Simulation summary

WSe2-on-WSe2-on-MoSe2 trilayer whose layers occupy AbA, BaB and AbA sites, site order bottom to top, uppercase = anion, coherently strained layers / r2SCAN+rVV10 (remark: not checked against measurements) / share of the CBM partial charge density in layer 2 from the bottom: 0.00 % / share of the CBM partial charge density in layer 3 from the bottom: 0.00 %